formula	space group	case	measured	functional	remark	result
2H graphite (C)	-	B on a lattice site (site 1 of 2), 1 in every 36 substituted	-	rev-vdW-DF2	-	energy of substitution 1.08 eV
Pt4GeSi3	Pmn2_1, #31	neutral Ge vacancy, supercell size: 32 atoms	-	PBEsol	-	mean density of states in a window of roughly ±0.4 eV centred on EF 0.239 states/eV per atom
NiSi	-	(001) film, thickness: approx. 8 Å	-	PBEsol	-	computed band-gap energy 0.00 eV
Hf4PtCd	C2/m	(100) surface, 11.3 Å film	-	r2SCAN	doubtful: it includes the strain energy of another functional's geometry	surface energy per unit area 2.75 J/m2
FeCoP	P-62m	-	-	LDA	-	largest on-site spin moment 1.724 μB
Ga3AlIn4O12	R3, #146	-	-	PBE	-	polycrystalline transverse sound velocity 3.333 km/s; Debye temperature from elastic wave velocities 494.9 K
(110)-oriented CrCo2Si surface	Fm-3m, #225	t_film = 8.0 Å	-	PBE	-	average nearest-neighbor distance 2.357 Å; film thickness t from the outermost nuclear positions 6.232 Å; minimum interatomic distance 2.267 Å
(100)-oriented VZrSi2 surface	Pmn2_1, #31	t_film = 7.3 Å	-	LDA	-	mean density of states in a window of roughly ±0.2 eV centred on EF 0.871 states/eV per atom
Ni3Pd2	Immm, #71	-	-	PBEsol	-	mean density of states in a window of roughly ±0.2 eV centred on EF 1.594 states/eV per atom; spin polarization near the Fermi level -78.15 %; largest on-site spin moment 0.793 μB
HfZrC2	R-3m	-	-	PBE	-	average volume per atom 12.8 Å³/atom
GaAl4As3Sb2	Cm	Si substituting for Sb (site 1 of 2), 1 in 6	-	HSE06	doubtful	total magnetization of the cell 0.000 μB; largest on-site spin moment 0.040 μB
W2B	I4/mcm, #140	Mo substitutional on W, 1 in every 16 substituted	-	PBEsol	-	mean density of states in a window of roughly ±0.4 eV centred on EF 0.549 states/eV per atom
TiHfO4	I4_1/amd, #141	-	-	PBE	doubtful	average volume per atom 12.3 Å³/atom
Al2InScO6	R3, #146	neutral In on the Al site (site 1 of 2), 40-atom supercell, referenced to the pure elements	-	PBEsol	-	energy of formation 4.08 eV
pyrochlore In2Ge2O7	-	Pb substitutional on In, 1 in every 8 substituted	-	MACE-MPA-0 (machine-learned potential)	-	energy of substitution 1.91 eV
(11-20)-oriented SnPbSeTe surface	R3m, #160	t_film = 6.6 Å	-	r2SCAN	-	ionization energy 4.58 eV
MoWS4	C2/m, #12	-	-	PBE+D3(BJ)	-	enthalpy of formation -0.98 eV/atom
BAs	P6_3/mmc, #194	sheet, 1-layer	-	HSE06	-	E_vac − E_CBM 4.02 eV
SbGaSe2Te	R3m, #160	sheet, 1-layer	-	LDA	doubtful	E_vac − E_CBM 4.55 eV
ZnAgCa	C2/m, #12	-	-	PBEsol	-	minimum interatomic distance 2.566 Å
Hf4CN2	I-4m2, #119	Sn substitutional on Hf (4-fold site), 1 in every 20 substituted	-	MACE-MPA-0 (machine-learned potential)	-	energy of substitution 3.84 eV
H2CrO2	Cmc2_1, #36	sheet, 1-layer	-	r2SCAN+rVV10	not the ground state	magnetization M 0.80 Bohr magnetons per atom
zinc-blende GaP	F-43m	(110) surface, 17.3 Å film	surface energy = 1.9 J/m² (zinc-blende, (110) face)	CHGNet 0.3.0 (machine-learned potential)	-	surface energy per unit area 0.41 J/m2
Al2Sc3N5	R-3m, #166	neutral Sc vacancy (site 2 of 2), 40-atom supercell, referenced to the pure elements	-	AM05	doubtful: it includes the strain energy of another functional's geometry	energy of formation 9.51 eV